Calculated properties

We ran PBE+D3(BJ) on SnLi8O6 (R-3, #148) (remark: doubtful) and found that its hole mass (harmonic mean over directions) is 1.991 m_e. When defect chalcopyrite Ga2ZnS4 is calculated with SCAN, the hole mass (harmonic mean over directions) is 0.484 m_e. We ran GLLB-SC on CuAu-ordered Al0.5In0.5As (under uniaxial strain of +0.8% in the [110] direction) and found that its hole mass (harmonic mean over directions) is 0.171 m_e. When HfSnO4 (P-3m1) is calculated with r2SCAN+rVV10 (remark: doubtful), the hole mass (harmonic mean over directions) is 3.106 m_e. When TiZrPb2O6 (Pmm2, #25) (sheared by +1.12% between the [100] and [001] axes) is calculated with DFT (LDA) (remark: doubtful), the hole mass (harmonic mean over directions) is 0.483 m_e. We ran rev-vdW-DF2 on GaInS3 (C2/m, #12) ((001)-plane biaxial strain: -0.5%) (remark: doubtful) and found that its hole mass (harmonic mean over directions) is 1.123 m_e. When ordered In0.5Al0.5Sb (R3m, #160) is calculated with DFT (r2SCAN), the hole mass (harmonic mean over directions) is 0.103 m_e. When SiO2 (I4/mmm, #139) (at a pressure of 6 GPa) is calculated with DFT (PBE) (remark: doubtful), the hole mass (harmonic mean over directions) is 1.883 m_e. We ran DFT (LDA) on Al2GaP3 (P3m1, #156) ((0001)-plane biaxial strain: -0.8%) and found that its hole mass (harmonic mean over directions) is 0.288 m_e, its energy relative to the unstrained cell is 1.596 meV/atom and its mean in-plane stress, positive in tension is -1.619 GPa. When orthorhombic MgSiN2 is calculated with WC, the hole mass (harmonic mean over directions) is 1.401 m_e. We ran DFT (PBEsol) on ordered Rb0.4K0.6Cl (C2/m, #12) ((001)-plane biaxial strain: -2%) (remark: doubtful) and found that its hole mass (harmonic mean over directions) is 1.291 m_e. We ran DFT (PBE) on ZnCdMgO3 (P3m1, #156) ((0001)-plane biaxial strain: -2%) and found that its hole mass (harmonic mean over directions) is 1.038 m_e. When Zn2CdMgS4 (P3m1, #156) is calculated with PBEsol+U, the hole mass (harmonic mean over directions) is 0.559 m_e. We ran DFT (LDA) on BN (P-6m2, #187) ((0001)-plane biaxial strain: +3%) (remark: doubtful) and found that its hole mass (harmonic mean over directions) is 0.938 m_e. When matlockite-type BaFCl (P4/nmm) (at 1 GPa) is calculated with rSCAN, the hole mass (harmonic mean over directions) is 1.553 m_e. When ordered ZnS0.5Se0.5 (P-4m2, #115) is calculated with DFT (LDA), the hole mass (harmonic mean over directions) is 0.277 m_e.